Simulation summary

Crystal & Space group & Theory & Energy of formation [eV/atom] \\
\hline
TaRu3 & I4/mmm & HSE06 & -0.18 \\
tetragonal Al₄Co₄SiGe₃ & I4mm & PBEsol & -0.41 \\